Computed values

## ordered Sn$_{0.5}$Si$_{0.5}$Se$_{2}$, 2D slab
GGA-PBE results
remark: doubtful
DOS within ~0.4 eV of E$_{F}$: 0.130 states/eV per atom

## Nb$_{4}$CN (space group P2$_{1}$/m)
rVV10 results
DOS within ~0.4 eV of E$_{F}$: 0.442 states/eV per atom

## Ge$_{3}$C (space group P$\bar{4}$m2)
GGA-PBE results
DOS within ~0.4 eV of E$_{F}$: 0.135 states/eV per atom

## Si$_{2}$CGe (space group P3m1), neutral native C interstitial, 32-atom cell
BLYP results
DOS within ~0.4 eV of E$_{F}$: 0.195 states/eV per atom

## CSi2 (space group P3m1), neutral C vacancy (site 2 of 2), 24-atom cell
r²SCAN results
DOS within ~0.4 eV of E$_{F}$: 0.269 states/eV per atom

## HfNb$_{3}$C$_{4}$ (space group R$\bar{3}$m), Zr incorporated on the Hf sublattice, 1 in 4
r²SCAN results
DOS within ~0.4 eV of E$_{F}$: 0.316 states/eV per atom

## Co3NiSi8 (space group Pm-3m)
LAK results
DOS within ~0.4 eV of E$_{F}$: 0.260 states/eV per atom

## lautite (CuAsS)
GGA-PBEsol results
DOS within ~0.4 eV of E$_{F}$: 0.114 states/eV per atom

## Zr$_{4}$Nb$_{2}$CN$_{5}$ (space group P3m1), far pair
AM05 results
DOS within ~0.4 eV of E$_{F}$: 0.320 states/eV per atom

## C15 ZrMo2 (space group Fd-3m), Y substituting for Zr, 1 in 8
r²SCAN results
DOS within ~0.4 eV of E$_{F}$: 0.613 states/eV per atom

## RhCo (space group R-3m), neutral Co vacancy, 32-atom cell
GGA-PBE results
DOS within ~0.4 eV of E$_{F}$: 1.462 states/eV per atom
spin polarization near the Fermi level: -30.15 %
net spin magnetisation per cell: 35.42 Bohr magnetons
maximum local spin moment: 1.933 Bohr magnetons

## Cu$_{2}$GeSe$_{3}$ (space group Cm)
GGA-PBE results
DOS within ~0.4 eV of E$_{F}$: 0.227 states/eV per atom

## Ag2InSn (space group P4/mmm)
GGA-PBE results
DOS within ~0.4 eV of E$_{F}$: 0.364 states/eV per atom

## WGe2 (space group I4/mmm), Sn substituting for Ge, 1 in 18
r²SCAN results
DOS within ~0.4 eV of E$_{F}$: 0.228 states/eV per atom

## CuTi2S4 (space group I41/amd), Zr substituting for Ti, 1 in 8
GGA-PBEsol results
remark: doubtful
DOS within ~0.4 eV of E$_{F}$: 0.448 states/eV per atom

## Ba$_{4}$Mg$_{2}$In$_{2}$SiGe$_{3}$ (space group Fmm2)
revPBE+D3(BJ) results
DOS within ~0.4 eV of E$_{F}$: 0.466 states/eV per atom